Compound; Space group; Case; Theory; Sulfur adsorption energy predicted by a machine-learning interatomic potential on a structure optimised by the potential rather than by DFT [eV]
Tm2Ni4ZnIn intermetallic; Pmm2; (001) slab; learned potential, on a structure that it relaxed and DFT didn't; -2.57